{"formula": "Li5InTe4 (lithium indium telluride)", "sg": "I-42m", "xc": "HSEsol", "cell volume per atom [A^3/atom]": 26.8}
{"formula": "LiRhGeO4", "sg": "Imma", "xc": "DFT (r2SCAN)", "magnetic moment [μB/atom]": 0.00}
{"formula": "ScCoAl intermetallic", "sg": "R-3m", "xc": "DFT (r2SCAN)", "theoretical density [g cm⁻³]": 4.61, "formation energy ΔE_cp relative to the most competing phases [meV atom⁻¹]": 73, "cohesion energy [eV/atom]": 4.52, "density of states at the Fermi level [per eV per atom]": 0.61}
{"formula": "MgCdAs4 (magnesium cadmium arsenide)", "sg": "F222", "xc": "DFT (r2SCAN)", "magnetic moment [μB/atom]": 0.00}
{"formula": "CrMoO4 (chromium molybdenum oxide)", "sg": "C2/m", "xc": "DFT-PBE", "formation energy [eV/atom]": -1.97}
{"formula": "CrFeP4 (chromium iron phosphide)", "sg": "P2/m", "xc": "DFT (r2SCAN)", "maximum atomic magnetic moment μ_max [μB]": 2.01, "saturation magnetization [T]": 0.00, "E(lowest non-FM order) − E(FM) [meV per magnetic atom]": -103}
{"formula": "Ni9Zn7B4", "sg": "Pm", "xc": "DFT (r2SCAN)", "cell volume per atom [A^3/atom]": 10.5}
{"formula": "Li3FePtO5", "sg": "C2/m", "xc": "r2SCAN+U", "theoretical density [g cm⁻³]": 6.28, "formation energy ΔE_cp relative to the most competing phases [meV atom⁻¹]": 51}